| Formula | Space group | Case | Method | Remark | Electron effective mass [m_0] |
|---|---|---|---|---|---|
| Mo₃W₂S₆Se₄ | Cm | - | rVV10 | doubtful | 0.70 |
| SnH2F2 | P21 | - | rVV10 | - | 0.75 |
| Ir₄Ta₂ScYP₄ | Pm | - | r2SCAN | - | 0.23 |
| PtSnSe₄ | C2/m | isolated sheet, 1L | MS2 | - | 0.45 |
| Bi₂Sb₂STe₅ | P2/m | isolated sheet, N = 2 layers | LDA | - | 0.09 |
| beta-CuI | P3̄m1 | isolated sheet, N = 3 layers | HSE06+D3 | - | 0.28 |
| MoWS₂Se₂ | Pmc2₁ | - | rev-vdW-DF2 | - | 0.62 |
| γ-PdCl₂ | - | isolated sheet, N = 2 layers | HSE06 | - | 0.84 |
| SnPb₄Se₂STe₂ | Amm2 | - | r2SCAN | - | 0.43 |
| WMo2Se3Te3 | Cm | sheet, 2 layers | rev-vdW-DF2 | doubtful | 0.66 |
| AlLiSe₂ | I4̄2d | - | BEEF-vdW | - | 0.27 |
| H₂P₂ZrO₆ | P3̄ | - | rVV10 | - | 1.16 |